According to r²SCAN, orthorhombic Sr<sub>2</sub>NaO (#67) has a volume of 38.1 Å³ per atom. At the r²SCAN level, the tetragonal Cu<sub>2</sub>Zr<sub>2</sub>Si<sub>3</sub>(110) surface (#129) shows a work function of 4.20 eV. At the a learned potential, on slabs that it relaxed and DFT didn't level, trigonal Cr<sub>2</sub>AlO<sub>6</sub> (#150) (face: (0 0 1)) shows a mean surface energy of the equilibrium shape, from slabs that a learned potential relaxed and DFT didn't of 0.70 J/m², a share of the equilibrium shape on its main form of face, from slabs that a learned potential relaxed and DFT didn't of 54 %, a flatness of the equilibrium shape, from slabs that a learned potential relaxed and DFT didn't of 1.6, an elongation of the equilibrium shape, from slabs that a learned potential relaxed and DFT didn't of 1, a sphericity of the equilibrium shape, from slabs that a learned potential relaxed and DFT didn't of 0.86 and a share of the equilibrium shape on {001}, from slabs that a learned potential relaxed and DFT didn't of 0.00 %. At the PBEsol-1/2 level, orthorhombic ZnCd<sub>2</sub>Se<sub>3</sub> (#44) shows an excess of the least direct gap over the band gap in PBEsol-1/2 of 0.00 eV. According to r²SCAN, monoclinic ordered CdSiAs<sub>0.5</sub>P<sub>1.5</sub> (#5) has a density of 4.27 g/cm³, an energy above competing phases of 3 meV/atom and a cohesive energy of 3.33 eV/atom. According to r²SCAN, tetragonal Mn<sub>4</sub>BaNaAs<sub>4</sub> (#123) has a density of 5.23 g/cm³, an energy above competing phases of 27 meV/atom, a cohesive energy of 3.51 eV/atom and a states at Fermi level of 0.16 per eV per atom. At the r²SCAN level, orthorhombic PdNiSi<sub>2</sub> (#31) shows a formation energy of -0.44 eV per atom. At the r²SCAN level, the tetragonal Ta<sub>8</sub>Rh<sub>7</sub>AlSr<sub>16</sub>O<sub>48</sub>(101) surface (#87) (remark: may be polar) shows a surface energy of 1.76 J/m².